At the r²SCAN level, PdCuAg (space group I4mm) shows a nearest neighbours (Pd–Cu) of 2.57 Å and a nearest neighbours (Cu–Ag) of 2.66 Å.
At the r²SCAN level, Ta5W4Ru (space group P4/mmm) shows an interband ε2 (3 eV) of 18 and an interband ε2 (5 eV) of 19.
At the r2SCAN+rVV10 level, La2PTe (space group R3m) shows a volume of 31 Å³/atom.
At the r2SCAN+rVV10 level, Cs3ScO3 (space group P21/c) shows a nearest neighbours (Sc–O) of 1.95 Å and a nearest neighbours (Cs–O) of 2.85 Å.
According to r²SCAN, α-Eu2GeS4 has an other spins edge below the valence band top of 2.44 eV and an other spins edge above the conduction band bottom of 0.26 eV.
According to r²SCAN, ThSi2-type YbSi2 has a unscreened plasma energy of free electrons of 3.23 eV, a least unscreened plasma energy over polarisations of 3.08 eV, a lowest plasmon of 15.88 eV, a plasmonic quality −ε1/ε2 at 633 nm of 0.23, a sunlight absorbed by an opaque piece of 41 % and a daylight through a 10 nm film of 25 %.
According to r²SCAN, MgIn8 (space group I4/mmm) has an absorption of a small sphere in water (400 to 700 nm) of 3.2 μm²/μm³ and an absorption of a small sphere in water (700 to 1350 nm) of 0.90 μm²/μm³.
According to r2SCAN+rVV10, Rb3AuTe2 (space group R-3c) has a nearest neighbours (Au–Te) of 2.60 Å and a nearest neighbours (Rb–Te) of 3.61 Å.
According to r²SCAN, NbMnFe4 (space group F-43m) has a field gradient Vzz (Nb) of 0.00 ×10²¹ V/m², a field gradient Vzz (Mn) of 0.00 ×10²¹ V/m², a field gradient Vzz (Fe) of -6.27 ×10²¹ V/m² and a field gradient's asymmetry (Fe) of 0.00.
At the r2SCAN+U shifted to the HSE06 gap level, NiPd3O6 (space group Cmmm) shows a calculated onset above band gap of 0.04 eV, an onset of direct absorption at 10 per μm of 1.87 eV, a direct absorption at 589 nm of 11 per μm and an efficiency of an ideal solar cell 0.5 μm thick by direct absorption of 27.6 %.
According to r²SCAN, Ni2InP (space group Pmmn) has a plasma frequency of 4.79 eV, a rms Fermi velocity of 5.67 ×10⁵ m/s, a resistivity times mean free path of 12.7 ×10⁻¹⁶ Ω m², a lowest plasma frequency of 3.49 eV, a highest plasma frequency of 5.98 eV and a resistivity times mean free path along best axis of 8.70 ×10⁻¹⁶ Ω m².
According to r2SCAN+U, GdCrSeO6 (space group P-31c) has a formation energy of -2.1 eV/atom.
According to r²SCAN, Fr2KBiF6 (space group Fm-3m) has a bulk modulus of 32 GPa.
At the r²SCAN level, Sm2Ni2In (space group Cmmm) shows a quadrupole coupling size (In) of 199 MHz and a highest NQR line (In) of 32.9 MHz.
According to r2SCAN+U+rVV10, CoSeO4·5H2O (space group P-1) has a magnetisation of 0.19 T.
According to r2SCAN+U, NiVO3 (space group P-1) has a magnetic moment of 0.0 μB/atom.
According to r2SCAN+U, LiCu2BP2O8(OH)2 (space group P212121) has a formation energy of -2.0 eV/atom.
At the r2SCAN+rVV10 level, C22H18N4O4 (space group P-1) shows an electron mass (at 16° from a) of 1.8 m_e, an electron mass (at 18° from b) of 2.9 m_e and an electron mass (at 2° from the normal to the ab plane) of 10 m_e.
At the r²SCAN level, Zr4CS (space group C2/m) shows a mean interband ε2 from 800 to 2500 nm of 30.
According to r2SCAN+rVV10, RbTlCl2F2 (space group Cmcm) has a formation energy of -1.9 eV/atom.
According to r2SCAN + SOC, Sr3Sn2S7 (space group Pbam) has a valence spin splitting of 0.00 meV, a valence spin splitting coefficient α of 0.00 eV Å, a conduction spin splitting of 0.00 meV and a conduction spin splitting coefficient α of 0.00 eV Å.
At the r²SCAN level, MnPt2 (space group I41/amd) shows a shear modulus of 89.1 GPa, a Young's modulus of 234 GPa, a Poisson ratio of 0.31, a density of 16.5 g/cm³, a hydrostatic bulk modulus of 206 GPa and a universal anisotropy index of 0.43.
At the r2SCAN+rVV10 level, Ca4SbAs2 (space group I-42d) shows a quadrupole coupling size (Sb) of 83.6 MHz, a highest NQR line (Sb) of 25.1 MHz, a field gradient Vzz (As) of -5.58 ×10²¹ V/m², a field gradient's asymmetry (As) of 0.47, a quadrupole coupling size (As) of 41.9 MHz and a highest NQR line (As) of 21.7 MHz.
At the r²SCAN level, YIrAl4 (space group Pmma) shows a mean Bader basin volume (Y) of 16.5 Å³, a mean Bader basin volume (Ir) of 40.1 Å³ and a mean Bader basin volume (Al) of 13.0 Å³.